Simulation summary

[GGA-PBE] Li2N3Cl [Ibam, #72]: ρ = 1.55 g cm⁻³, cohesive energy of the solid = 4.10 eV atom⁻¹
[HSE06 with spin-orbit coupling] Pt2TlS3 [P-3m1, #164]: theoretical electronic band gap = 1.12 eV
[HSE06 hybrid DFT] BiEuRb [P4/nmm, #129]: theoretical electronic band gap = 1.22 eV
[HSE06 hybrid DFT] CsRb2BiF6 [R3]: theoretical electronic band gap = 6.20 eV